First-principles data

Calculations on Se substituting for As (site 2 of 3) in In6As5Sb (P-1) (1 in 10) with HSEsol yield a density of states within about 0.4 eV of the Fermi level of 0.366 states/eV per atom.
With vdW-DF2, we obtain for a neutral Zn-on-Ta antisite in tetragonal ZnMoTa2 (No. 123) (32-atom cell) a density of states within about 0.4 eV of the Fermi level of 0.606 states/eV per atom.
Calculations on Zr-site Ta in orthorhombic SZO (No. 62) (1 in 8) with DFT (r2SCAN) yield a substitution energy of 2.61 eV.
With hybrid DFT (HSE06), we obtain for a tetragonal Ni2Fe3Mn(110) slab (No. 99) (6.0 Å film) (remark: doubtful: it includes the strain energy of another functional's geometry) a surface energy of 1.79 J/m².
With HISS+SOC, we obtain for a freestanding sheet of trigonal HfAg2Cl6 (No. 162) (4 layers) a calculated band gap of 4.78 eV.
With DFT (PBEsol), we obtain for Cu-site Pd in tetragonal CuZrGe2 (No. 129) (1 in 8) a density of states within about 0.4 eV of the Fermi level of 0.415 states/eV per atom.
With DFT (PBEsol), we obtain for rhombohedral Si6C (No. 160) a density of states within about 0.4 eV of the Fermi level of 0.123 states/eV per atom.
Calculations on a tetragonal TaHfSi(100) slab (No. 129) (9.5 Å film) with DFT-LDA yield a work function of 3.98 eV.